Simulation summary

PBEsol run on C1 Li1 N1 (No. 62) finished: conduction-band effective mass = 1.35 m0
SevenNet-l3i5 (machine-learned potential) run on Mo1 N4 Ru1 Ti2 (No. 187) finished: V/N = 10.3 Å3/atom